Q: What does harmonic transition-state theory on r²SCAN+rVV10//rev-vdW-DF2 give for RhCl(CO)<sub>2</sub>(a) + AlH<sub>3</sub>(a) → AlH<sub>3</sub>Cl(a) + Rh(CO)<sub>2</sub>(a) on a Rh(111) surface (remark: the same calculation in rev-vdW-DF2 missed its lab check on barriers; a ligand is bound by another atom than usual; the slab's lower magnetic state isn't used)?
A: The common logarithm of the rate constant of the back reaction in s⁻¹ per site, at 300 °C and unit coverages is -0.8.

Task: estimate the RPBE on r²SCAN geometries result for vacancy-assisted tungsten migration in titanium disilicide (TiSi<sub>2</sub>) (space group Cmcm) (on the Ti site, paired with a V_Ti, axes a < c < b) (remark: not checked against measurements; an upper bound; activation energies built on it missed their lab check).
Answer: migration barrier E<sub>m</sub> (∥ [100]) 5.07 eV, upper estimate of the hopping barrier for two-dimensional migration within the (010) plane 5.14 eV, upper limit on the migration energy for diffusion in all three dimensions 6.46 eV and highest saddle-point energy for solute jumps, relative to the most stable solute–vacancy pair 4.11 eV

Task: estimate the DD-PBE0 on HSE06 geometries result for a complex of a substitutional calcium impurity at the zirconium site and a substitutional chlorine impurity at the oxygen site in monoclinic zirconium oxide (space group P2<sub>1</sub>/c) (charge -2, spin 1/2, on the O site with 3 Zr at a mean 2.09 Å, about C1 symmetry, nucleus: Cl with 2 Zr at 2.44 to 2.47 Å, 3 O at 2.62 to 2.78 Å and 1 Ca at 2.66 Å, part of the defect, 2.47 Å from the atom with the most spin).
Answer: ³⁵Cl nuclear quadrupole coupling constant e²qQ/h -13.0 MHz and Voronoi spin population of the atom 0.013 electrons

Q: What does DFT-r2SCAN give for O_i near the a-SiO<sub>2</sub>/a-InGaZnO<sub>4</sub> interface (6.2 Å into the amorphous SiO2 from interface 2, bonded to 1 O + 1 Si at charge 0, Fermi level at the VBM of amorphous InGaZnO4, against O2 molecules) (remark: one site in one model; not checked against measurements)?
A: The formation energy (q = 0) is 1.58 eV.

Task: estimate the ωB97X-D3(BJ) result for the post-reactive complex in the gas-phase reaction of RhF<sub>5</sub>I with HI to give RhF<sub>4</sub>I<sub>2</sub> and HF (spin multiplicity 2) (remark: spin-contaminated; a ground state's spin is unsure).
Answer: S − S(separated reactants) at 298 K and 1 bar -125.8 J/(mol K)

Task: estimate the ωB97X-D3(BJ) result for gaseous YH(NEtMe)2 (name: bis(ethylmethylamido)hydridoyttrium).
Answer: Hirshfeld partial charge on yttrium 0.74 e, Hirshfeld charge on the terminal H atom bonded to the central Y -0.28 e, least positive Hirshfeld charge on one ethylmethylamido ligand -0.24 e and most positive Hirshfeld charge on one ethylmethylamido ligand -0.22 e

Q: What does r²SCAN+rVV10 give for a surface Mo atom (bonded to 10 Mo, and to F of the adsorbate; 0.1 Å above the adsorbate-free surface's top heavy atom) beside intact adsorbed SiMe3F on adsorbate-free Mo (110) facet (adsorbed at a surface density of 0.89 × 10¹⁴ per cm²) (remark: at best metastable, as a reacted form is lower)?
A: The shortest Mo–Mo bond is 2.70 Å, the length of the longest molybdenum–molybdenum bond is 3.16 Å and the bond length between surface Mo and adsorbate F is 2.33 Å.

Task: estimate the optB88-vdW//rev-vdW-DF2 result for an AlH<sub>3</sub> adsorbate on Al-terminated Al<sub>3</sub>Ta(110) bearing 17.9 Ta atoms nm⁻² (slab area 1.4 × 10⁻¹⁴ cm² per cell) (remark: the same calculation in rev-vdW-DF2 missed its lab check on clean surfaces; an adsorbed state may be short-lived).
Answer: surface binding energy of the adsorbate, E<sub>b</sub> (negative if bound) -3.74 eV and shift in adsorption energy vs. the clean surface (positive if weaker) -1.66 eV

Task: estimate the r²SCAN ΔSCF result for a complex of a substitutional beryllium impurity at the aluminum site and a substitutional germanium impurity at the aluminum site in w-aluminum nitride (charge 0, atom: N with 1 Ge at 1.86 Å, 2 Al at 1.90 Å and 1 Be at 1.92 Å, 1.9 Å from the defect) (remark: such values missed their lab check).
Answer: N 1s binding energy shift with respect to the pristine bulk 0.27 eV, initial-state contribution to the N 1s core-level shift relative to the perfect crystal 0.49 eV and core-hole screening component of the nitrogen 1s XPS chemical shift vs. the defect-free crystal -0.22 eV

Task: estimate the r²SCAN molecular dynamics result for one impact of a neutral 5 eV O atom on Si<sub>3</sub>N<sub>4</sub> (amorphous, with F and NH, rearranged) (normal incidence at 0 K, aimed 0.1 Å off the highest Si, the path missing an F 0.6 Å above the top by 0.69 Å and an Si 0.8 Å below the top by 0.10 Å, z measured downward from the host's highest atom, negative above it) (remark: one trajectory, not a mean; a learned potential made the glass).
Answer: distance from the projectile to the nearest atom at 67.2 fs 1.24 Å, distance from the projectile to the nearest atom at 70.2 fs 1.34 Å, distance from the projectile to the nearest atom at 121.2 fs 1.71 Å, distance from the projectile to the nearest atom at 143.7 fs 1.48 Å, distance from the projectile to the nearest atom at 181.2 fs 1.53 Å and distance from the projectile to the nearest atom at 257.7 fs 1.51 Å

Q: What does RPBE on r²SCAN geometries give for a recoiling Si atom in disilicon dinitride oxide (Si<sub>2</sub>N<sub>2</sub>O) (sinoite structure with axes ordered c < b < a, struck atom with 3 N and 1 O neighbours, 200-atom supercell at 0 K, kicked along [-0.32 1 -0.84], 36° from pointing at a bonded neighbour, on a path that misses the O atom 3.6 Å ahead by 1.0 Å, one trajectory after a 61.6 eV recoil) (remark: not checked against measurements)?
A: The stored defect energy after relaxation is 6.17 eV.

Task: estimate the harmonic transition-state theory on r²SCAN+rVV10//rev-vdW-DF2 result for the decomposition of Al(CH<sub>3</sub>)<sub>2</sub>Cl* to Al(CH<sub>3</sub>)<sub>2</sub>* + Cl* over Al/Co-terminated CoAl(110) in the presence of coadsorbed CH<sub>2</sub>CHCH<sub>2</sub> (3.3 nm⁻²) (slab area 0.91 × 10⁻¹⁴ cm² per cell) (remark: the same calculation in rev-vdW-DF2 missed its lab check on clean surfaces' barriers; the barrier may be too high, as the path starts above the reactants' lowest state; the layer rearranges into a higher form than its reference, and a lower one may exist; no saddle, and the path may rise further; the slab's lower magnetic state isn't used; may be too fast, as any rise to the separated fragments isn't counted).
Answer: log₁₀ of the forward rate constant k<sub>f</sub> (s⁻¹) at 200 °C 6.0, log₁₀ of the forward rate constant k<sub>f</sub> (s⁻¹) at 300 °C 7.1, log₁₀ of the forward rate constant k<sub>f</sub> (s⁻¹) at 400 °C 7.9 and log10 of the reactive sticking probability at 300 °C, assuming no blocking by the layer 0.0

Q: What does DFT-r2SCAN give for a Ga atom (bonded to 4 O; 1.91 Å from the defect) at an O vacancy (charge +2; the missing O was bonded to 3 Ga; nearest metals Ga at 1.9 Å, Ga at 1.9 Å, Ga at 2.0 Å, Ga at 3.5 Å and Ga at 3.6 Å) in non-crystalline In-Ga oxide of metal composition In:Ga = 1:5 (remark: not checked against measurements; a learned potential made the glass; without the cell's charged background, about 0.2 eV higher per unit of positive charge; with the core hole its sign may differ)?
A: The initial-state gallium 1s core-electron binding energy minus its mean value in the film without defects is -0.25 eV and the Ga 1s BE shift (initial state only, same atom, defective minus pristine) is -0.18 eV.

Q: What does DFT-r2SCAN give for cation-deficient wurtzite Zn<sub>0.67</sub>Mg<sub>0.33</sub>O with 2.08% of cation sites vacant to compensate Ga on 4.17% of cation sites (zero external stress, random alloy modelled by one Zn<sub>29</sub>Mg<sub>16</sub>Ga<sub>2</sub>O<sub>48</sub> SQS) (remark: the same calculation in r2SCAN+rVV10 missed its lab check)?
A: The electronic dielectric constant in the basal plane is 3.58 and the ε<sub>∞</sub>,∥ is 3.64.

Q: What does r²SCAN+rVV10 give for rock-salt-structured CaO with Ca-site Be substitution (8 in 16 f.u.) (one quasirandom arrangement, vanishing stress tensor, sp. gr. P1, pseudocubic directions labeled so that a ≤ b ≤ c) (remark: not checked against measurements; the rock-salt cell is probably only metastable; the rock-salt cell is partly reconstructed; includes local shifts around the defects)?
A: The average a-axis polar displacement of calcium atoms is 0.150 Å, the mean polar off-centring of calcium along the b axis is 0.082 Å, the polar displacement parallel to c averaged over calcium sites is 0.189 Å and the point-charge polarization with formal ionic charges is 46.2 μC cm⁻².

Task: estimate the LAK on r²SCAN geometries result for an O atom (bonded to 1 Ga and 3 Zn; 3.27 Å from the defect) at an O vacancy (charge 0; the missing O was bonded to 1 Ga and 3 Zn; nearest metals Zn at 1.4 Å, Zn at 1.8 Å, Zn at 1.9 Å, Ga at 3.0 Å and Zn at 3.4 Å) in non-crystalline Ga-Zn oxide of metal composition Ga:Zn = 1:5 (remark: such values missed their lab check; a learned potential made the glass; includes a lasting rearrangement of the glass).
Answer: ¹⁷O quadrupolar coupling constant C_Q -1.13 MHz

Task: estimate the LAK on r²SCAN geometries result for an O atom (bonded to 1 In and 3 Zn; 3.95 Å from the defect) at interstitial H (charge -1; as a hydroxyl; nearest metals Zn at 2.4 Å, Ga at 2.6 Å, Zn at 2.6 Å, Ga at 2.7 Å and Zn at 2.8 Å) in amorphous In-Ga-Zn-O (In:Ga:Zn = 1:1:4) (remark: such values missed their lab check; a learned potential made the glass; the structure isn't a minimum in HSE06; it may ionize in a larger cell; metals trap two of the electrons, and in HSE06 such forms are almost never as stable as charge +1; includes a lasting rearrangement of the glass).
Answer: ¹⁷O quadrupolar coupling constant C_Q -2.08 MHz

Q: What does PBE0-D3(BJ)//ωB97X-D3(BJ) give for the gas-phase ion-pair formation e⁻ + SbCl3(OMe2) → SbCl2(OMe2)⁺ + Cl⁻ + e⁻ (remark: not checked against measurements)?
A: The thermochemical threshold at 0 K is 6.60 eV.

Task: estimate the rev-vdW-DF2 result for an ordered monolayer of the phosphonic acid C8H19O3P (R-PO(OH)2 → RPO3* + H2, R = octyl) on bare RuAl(110) (3.19 molecules per nm², 2 per cell) (remark: this kind of calculation missed its lab check; r2SCAN+rVV10's magnetism here may be an artefact; such tilts were far too large; the molecules pull a cation off the surface, and may etch it).
Answer: average tail tilt angle from the surface normal 56.5 °

Q: What does optB86b-vdW on r²SCAN geometries give for vacancy-assisted chromium migration in nickel monoaluminide (NiAl) (space group Pm-3m) (on the Ni sublattice, in a pair with one Ni vacancy) (remark: not checked against measurements; an upper bound; activation energies built on it missed their lab check)?
A: The activation energy for migration in three dimensions is 2.57 eV and the highest saddle-point energy for solute jumps, relative to the most stable solute–vacancy pair is 2.26 eV.

Task: estimate the LAK with a full core hole on r²SCAN geometries result for a hydroxyl's O at interstitial H (charge +1) in non-crystalline In-Zn oxide of metal composition In:Zn = 1:1 (remark: such values missed their lab check; a learned potential made the glass; some sites aren't minima in HSE06; some sites include a lasting rearrangement of the glass).
Answer: mean O K-edge XAS centroid shift over 28 sites, relative to the same atom in the defect-free structure 1.06 eV, minimum signed shift among 28 sites of the O K-edge NEXAFS centroid from that of the same atom in the defect-free cell 0.74 eV, O K-edge absorption centroid shift relative to the same atom without the defect, maximum over 28 sites 1.67 eV, standard deviation (1σ) of the O K-edge absorption centroid shift over 28 sites 0.24 eV, mean O K-edge XAS centroid shift for the 9 sites bonded to 2 In and 1 Zn, relative to the same atom in the defect-free structure 1.06 eV and O K-edge XAS centroid shift versus the same atom in the defect-free cell, averaged over 8 sites with 3 In neighbours 1.19 eV

Task: estimate the DFT-r2SCAN result for a Zn atom (bonded to 4 O; 2.71 Å from the defect) at an O vacancy holding two H (charge +2; as one H on metal and a hydroxyl; the missing O was bonded to 4 Zn; nearest metals Zn at 1.9 Å, Zn at 1.9 Å, Zn at 2.1 Å, Zn at 3.2 Å and Zn at 3.4 Å) in non-crystalline In-Zn oxide of metal composition In:Zn = 1:3 (remark: such values missed their lab check; a learned potential made the glass; the sign means little, as η is near 1).
Answer: ⁶⁷Zn NQCC (C_Q) -18.9 MHz and asymmetry parameter of the nuclear quadrupole interaction 0.91

Q: What does r²SCAN+rVV10 give for the reaction Ge-Ge + H2O → Ge-OH + H-Ge of one molecule with one Ge-Ge bond in amorphous GeSe network (at one 2.59 Å bond picked for a low transition state and for a low product, with the attacked Ge bonded to 2 Se and 1 Ge, and the leaving Ge to 3 Se and 1 Ge at angles of 107°, 116° and 122° to the bond, in the product) (remark: a learned potential made the glass)?
A: The q<sub>Bader</sub>(attacked Ge) is 0.98 e, the partial charge (Bader) on the leaving Ge is 1.07 e, the net atomic charge of the molecule's O from Bader analysis is -1.25 e and the Bader charge of the transferred hydrogen is -0.25 e.

Task: estimate the r²SCAN + transition-state theory with a kT/h prefactor result for an N vacancy near the interface of SiO2 on GaN(1-100) (0.5 Å into the GaN from interface 1, total charge +1, reaction: the N vacancy + H2 → 2 H on its cations) (remark: one path at one site in one model; may include a change elsewhere in the stack; only one step of a longer route, starting from an intermediate; not checked against measurements).
Answer: base-10 logarithm of the zero-point-corrected forward rate in s⁻¹ at 125 °C 10.1, base-10 logarithm of the zero-point-corrected forward rate in s⁻¹ at 400 °C 11.5, log10 of the backward rate constant in s⁻¹, including ZPE correction, at 125 °C -6.1 and log10 of the backward rate constant in s⁻¹, including ZPE correction, at 400 °C 1.9